First-principles data

With binary-encounter-Bethe (BEB) theory on G0W0 levels//ωB97X-D3(BJ), we obtain for gaseous BH2(PH3) (name: dihydrido(phosphine)boron) (remark: not checked against measurements) an incident electron energy at maximum ionization cross section of 60 eV. Calculations on gaseous CH2FI (name: fluoroiodomethane) with binary-encounter-Bethe (BEB) theory on G0W0 levels//ωB97X-D3(BJ) (remark: not checked against measurements) yield an incident electron energy at maximum ionization cross section of 70 eV. With binary-encounter-Bethe (BEB) theory on G0W0 levels//ωB97X-D3(BJ), we obtain for gaseous CFCl3 (name: trichlorofluoromethane) (remark: not checked against measurements) an incident electron energy at maximum ionization cross section of 78 eV. Calculations on gaseous SeH(NEtMe) (name: (ethylmethylamido)hydridoselenium) with binary-encounter-Bethe (BEB) theory on G0W0 levels//ωB97X-D3(BJ) (remark: not checked against measurements) yield an incident electron energy at maximum ionization cross section of 68 eV. With binary-encounter-Bethe (BEB) theory on G0W0 levels//ωB97X-D3(BJ), we obtain for gaseous AlH(NHtBu) (name: (tert-butylamido)hydridoaluminium) (remark: not checked against measurements) an incident electron energy at maximum ionization cross section of 68 eV.